DFT results

* Bi2RhCa (space group P4/nmm): r2SCAN, from the optical spectrum plasma energy of the free electrons 5.74 eV
* ordered Mg0.25Cd0.75S (space group P-43m): HSEsol volume 24.0 Å³/atom
* InIr (space group Pm-3m): DFT-r2SCAN theoretical band gap 0.00 eV
* PtSr2N2 (space group I4/mmm): DFT-r2SCAN volume 19.1 Å³/atom
* SnCdLi2Te4 (space group I-4): DFT-r2SCAN volume 33.4 Å³/atom
* La6Al11NbO28 (space group C2): DFT-r2SCAN formation energy -3.45 eV/atom
* BaIn4Se7 (space group Pmn21): r2SCAN+rVV10 formation energy -0.97 eV/atom
* rock-salt cerium monoxide: DFT-r2SCAN formation energy -3.08 eV/atom
* Zn3Mg2SeS4 (space group Cm): r2SCAN+rVV10 volume 21.2 Å³/atom
* Ga2Te2Se (space group Cc): r2SCAN+rVV10 density 5.36 g/cm³, energy above competing phases 9 meV/atom, cohesive energy 3.24 eV/atom
* Zr2Co6B (space group Fm-3m): DFT-r2SCAN bulk modulus 210 GPa
* scheelite-type yttrium orthovanadate (space group I41/a): DFT-r2SCAN magnetic moment 0.00 μB/atom
* InYSe3 (space group Pnma), wavelength: 670, thickness: 2000, diameter: 20, bias: 3, gap: HSE06, bands: semilocal, shift: 0.5: a photodiode's simulation (drift-diffusion from r2SCAN+rVV10 and HSE06, with an input set by hand) (remark: with an input set by hand) photodiode bandwidth 0.54 GHz, quantum efficiency at 670 nm 20 %, bandwidth-efficiency product 0.11 GHz, saturation current density 188.5 A/cm²
* Fe2(SeO4)3 (space group P21/c): r2SCAN+U bulk modulus 52 GPa
* boron subphosphide (space group R-3m): DFT-r2SCAN volume 8.7 Å³/atom
* Cr2FeSe4 (space group C2/m): DFT-r2SCAN (remark: without scattering by spins) lattice thermal conductivity along a at 300 K by the Boltzmann equation in r2SCAN 2.66 W/(m K), lattice thermal conductivity along b at 300 K by the Boltzmann equation in r2SCAN 3.63 W/(m K), lattice thermal conductivity along c at 300 K by the Boltzmann equation in r2SCAN 3.06 W/(m K), mean lattice thermal conductivity with one isotope of each element at 300 K by the Boltzmann equation in r2SCAN 3.04 W/(m K), lattice thermal conductivity in its best direction at 300 K by the Boltzmann equation in r2SCAN 3.63 W/(m K)
* stannite copper cobalt tin sulfide: Boltzmann equation in r2SCAN share of the lattice thermal conductivity that is tunnelling between modes at 300 K by the Boltzmann equation in r2SCAN 1.00 %, mean width of the phonons, as a share of their frequency, in r2SCAN at 300 K 1.7 %
* Cs6Ni5F16 (space group Cmce): DFT-r2SCAN magnetic moment 0.00 μB/atom
* InAlTe3 (space group Cc), (11-1) surface: DFT-r2SCAN surface energy 0.41 J/m2
* AlTi3C (space group P4/mbm): DFT-r2SCAN resistivity at 300 K of a square wire 8 nm wide in r2SCAN 56.6 μΩ cm
* CuY3O6 (space group P-1), (1-10)-oriented surface: r2SCAN+U ionization potential 6.15 eV
* NaGaP (space group C2/m), carriers: holes: DFT-HSE06 hole mass in HSE06, in the lightest direction 0.30 mₑ, hole mass in HSE06, in the heaviest direction 1.45 mₑ, assured density-of-states mass of the holes in HSE06 1.19 mₑ, complexity factor of the holes in HSE06 2.7, assured complexity factor of the holes in HSE06 2.7, least vertical distance from the holes' band to the next, near its edge, in HSE06 0.93 eV
* Cu2BaO3 (space group Cmmm), temperature: 300: DFT-HSE06 share of the heat-carrying phonons' scattering that is by four-phonon collisions at 300 K by the Boltzmann equation in HSE06 7.6 %, free path beyond which half of the heat is carried at 300 K by the Boltzmann equation in HSE06 12.2 nm
* NiCa3Li (space group P21/m): DFT-r2SCAN density 2.04 g/cm³, energy above competing phases 34 meV/atom, cohesive energy 2.52 eV/atom, states at Fermi level 0.72 per eV per atom